DFT results

ωB97M-V/C-PCM//B3LYP-D4 predicts that OH⁻ attack on an InCl$_2$(H$_2$O)-OIn(OH)$_2$(H$_2$O) cluster representing In$_2$O$_3$ with In–O bond rupture in aqueous medium (3 additional explicit water molecules, 1 M etchant, hydrolysis) (remark: this method missed its lab check; the change with temperature is unreliable; the metal has fewer neighbors than in many solids, so may react far more easily than its film; the metal may hold too few waters; ωB97M-V's barriers on metals are below measured ones; forms with a further bridge, which can be much lower, were left out) has a base-10 logarithm of the per-bond Eyring rate in s⁻¹ at 80 °C and an etchant concentration of 1 mol L⁻¹ of 8.0.
TASK on r2SCAN geometries predicts that the F-43m phase of ZnSe with N-for-Se substitution at 6.25% of the Se positions (doping level 1.4×10²¹ cm⁻³) (neutral dopants in a periodic supercell, undoped r2SCAN lattice parameters, without SOC) (remark: the same calculation in HSE06 missed its lab check) has a rigid-band blue shift of the absorption edge of the undoped host at the same hole density of 0.425 eV, a rigid-band m*$_{opt}$ of the dopant-free host at matched hole concentration of 0.716 m0 and an unscreened plasma energy of the undoped host in the rigid-band approximation at the same hole concentration of 1.63 eV.
r2SCAN on HSE06 geometries predicts that a lanthanum–vacancy defect pair (La$_{\mathrm{Hf}}$–V$_{\mathrm{O}}$) in HfZrO$_4$ (Pc) (polar orthorhombic phase, Hf and Zr in alternate (001) planes, charge 0, spin 1/2, on the O site with 2 Hf and 1 Zr at a mean 2.11 Å, about C1 symmetry, nucleus: O with 2 Hf at 2.08 to 2.33 Å and 2 Zr at 2.17 to 2.23 Å, 2.23 Å from the atom with the most spin) (remark: the sign means little, as η is near 1) has a ¹⁷O quadrupole coupling constant of -1.01 MHz.
HISS gives O on N's site with added H near the interface of Si3N4 on the polar faces of GaN (1.4 Å from the Si$_3$N$_4$/Ga-face GaN(0001) interface (interface 1), on the GaN side) (remark: one site in one model; its depth differs with its charge; not checked against measurements) an energy gain upon attaching an isolated hydrogen atom with the electron chemical potential at the VBM of GaN of 4.87 eV and a binding energy relative to an isolated H atom with the Fermi level at midgap of GaN (positive = bound) of 2.84 eV.
GGA-PBEsol predicts that an individual Y atom on the (0001) surface of Ti (remark: the program warned about an electronic state) has a distance to the closest Ti atom at the transition state for the easiest surface hop of 2.83 Å, an adatom height at the transition state of the easiest hop, relative to the clean surface's outermost atom of 2.28 Å and an abs(m$_s$) of the adatom from Hirshfeld partitioning, saddle point of the lowest-barrier hop of 0.01 μ_B.
PBEsol on r2SCAN geometries gives germanium incorporated on the nitrogen sublattice in TaN (P-62m) (remark: not checked against measurements; may not be converged with the cell's size) a heat of solution of germanium (references: bulk Ge, N$_2$) of 7.16 eV.
r2SCAN with semicore states predicts that the 90 O atoms in a-GaZnO (Ga:Zn = 1:1) (undefected host, quenched structure no. 5) (remark: such values missed their lab check; a learned potential made the glass) has an average absolute nuclear quadrupole coupling constant C_Q of ¹⁷O across all sites of 4.36 MHz, a mean absolute value of C_Q (e²qQ/h) for ¹⁷O at the 63 sites bound to 3 metal centres of 4.94 MHz and a mean absolute value of C_Q (e²qQ/h) for ¹⁷O at the 27 sites bound to 4 metal centres of 3.01 MHz.
RPBE on rescaled r2SCAN geometries (VASP) gives Ir on Ag's site at the coherent twin boundary on (111) in Ag (Fm-3m) (relative to its site in the bulk) (remark: not checked against measurements) a site energy ΔE in a hexagonal (ABA) stacking environment, 0.0 Å from the central plane of the planar defect of 0.024 eV and a segregation energy in a cubic-stacked layer 2.4 Å from the fault centre of 0.017 eV.
GGA-PBEsol predicts that the band of the Si-Si stretch of SiH3 bonded to Si (mixed with the Ge-Si stretch of SiH2 bonded to Ge and Si; one mode per cell) at the reacting site after the step Si2H6(g) → Si2H5* + H* (at two bonded surface atoms (bare Si and bare Ge)) on otherwise H-covered Si(110) (1.3 nm² cell) (remark: the product may have lower forms) has a vibrational frequency in the harmonic approximation of 437 cm⁻¹.
ωB97M-V/C-PCM//B3LYP-D4 predicts that the cleavage of the Si–N bond of the silicon nitride cluster model SiF$_3$-NHSiH$_3$ by HF in aqueous solution (no added explicit waters, c(etchant) = 1 mol dm⁻³, via an associative pathway) (remark: this method missed its lab check; no saddle was found, so a constrained structure stands in for it) has a ΔG of TS2 vs. separated reactants (Si–N cleavage, 25 °C) of -15.8 kJ mol⁻¹.
RPBE//r2SCAN+rVV10 gives the ligand transfer F* + SiHCl(CH3)2 → Cl* + SiHF(CH3)2, which hands Cl to the added Zn atom (originally bonded to 5 F) on ZnF2(110) with one added ZnF2 unit (1.65 nm² cell) (remark: not checked against measurements) an initial-state adsorption energy E$_{ads}$ (negative values indicate binding) of -0.47 eV, a reaction energy from the separated reactants to the adsorbed products, before desorption of -0.73 eV and a ΔE$_{rxn}$ (separated reactants → separated products, lowest-energy surface configuration found) of -0.66 eV.
r2SCAN+rVV10 gives an adsorbed Ni monomer at a type-B step (triangular microfacet) on Al(111) (remark: the adatom is metastable, as it's lower once it enters or rearranges the surface) an adsorption energy difference between the foot of the step and the terrace (step minus terrace, negative if the step is favored) of -1.110 eV.
ωB97M-V/SMD//B3LYP-D4 gives the GeF$_3$-NHGe(OH)$_3$ + H$_3$O⁺ acid hydrolysis reaction (aq, Ge–N cleavage, cluster model of oxidized Ge nitride surface) (1 M etchant, 3 more waters treated explicitly, associative channel) (remark: this method missed its lab check; in ωB97M-V/SMD it lies below a neighboring minimum, so is no barrier from that side; probably too high, as the hydronium must stay beside the bond) a Gibbs energy of activation Δ‡G for TS1 measured from the isolated reactants (formation of the Ge-O bond, 25 °C) of 33.0 kJ mol⁻¹ and a ΔG(separated reactants → H-transfer TS3) at 25 °C of 1.0 kJ mol⁻¹.
HSE gives an O vacancy with 2 N in place of 2 O beside it near the interface of monoclinic HfO2(001) on amorphous SiO2 (0.7 Å into the monoclinic HfO2 from interface 1) (remark: one site in one model; not checked against measurements) a passivation reaction energy (negative if exothermic) exchanging atoms with N2 molecules and O2 molecules (Fermi level at mid-gap of monoclinic HfO2) of 7.61 eV.
r2SCAN+rVV10 predicts that the band of the bend of OH bonded to Ga and W (the lower in wavenumber of 2 such; one mode per cell) at the reacting site before the step O-WF5* + H2O → O-WF4(OH)* + HF (earlier: WF6 binds at O-H and loses F as HF) on a-InGaZnO$_4$ surface at a coverage of 6.9 OH/nm² (1.2 nm² surface cell) (remark: such values missed their lab check in r2SCAN+rVV10; one small patch, and a learned potential made the glass) has a vibrational frequency in the harmonic approximation of 700 cm⁻¹.
r²SCAN gives B on Al's site next to Li on Al's site in wurtzite AlN (P63mc) (charge -2) an atoms-in-molecules (AIM) charge of one nitrogen atom 3.4 Å from the defect's center of -2.35 e, a mean QTAIM charge q(Al) of 2 atoms 3.4 Å from the centre of the defect of 2.40 e, a mean QTAIM charge q(Al) of 3 atoms 4.0 Å from the centre of the defect of 2.39 e and an atoms-in-molecules (AIM) charge of one aluminum atom 4.1 Å from the defect's center of 2.40 e.